formula, space group, method, cell volume per atom [Å3/atom]
CuAsO4, Cmmm, r2SCAN+U+rVV10, 9
MgAlSbTe, Pc, r2SCAN+rVV10, 31
C16H19, P-1, r2SCAN+rVV10, 8
InGaO2, R-3m, r2SCAN meta-GGA, 13
EuIn16Ga18GeAs36, Pm, r2SCAN+rVV10, 25
Ba2Fe2GeO7, P212121, r2SCAN+U, 16
Mg2Be3Te5, P21, r2SCAN+rVV10, 26
TaNb2C2, R-3m, r2SCAN meta-GGA, 13
alpha-NaFeO2-type SrHfN2, -, r2SCAN+rVV10, 14
BiIF2, P3m1, r2SCAN+rVV10, 23
RbInO2, Pbca, r2SCAN meta-GGA, 19
RaSe3S4, P3, r2SCAN+rVV10, 29
NaSn2Sb2, R-3m, r2SCAN+rVV10, 30
In3AlN4, P3m1, r2SCAN meta-GGA, 14
TlCoRhO4, Pmmn, r2SCAN meta-GGA, 14
TlBi12O20, I23, r2SCAN meta-GGA, 16